Simulation summary

At the HSE level, substitutional Mn (MnSi) in silicon (charge 0, spin 3/2, about C3v symmetry, nucleus: Mn with 4 Si at 2.42 to 2.48 Å, part of the defect and with the most spin) (remark: transition-metal guests' couplings missed their lab check; may be spin-contaminated; the orbital term is left out, and may be large) shows a manganese-55 hyperfine tensor eigenvalue closest to zero of -12.3 MHz, a ⁵⁵Mn principal hyperfine coupling constant of intermediate magnitude of -59.8 MHz, a largest-magnitude principal value of the ⁵⁵Mn hyperfine tensor of -59.8 MHz and a core-polarization (CP) term of the ⁵⁵Mn isotropic HFCC of -338 MHz.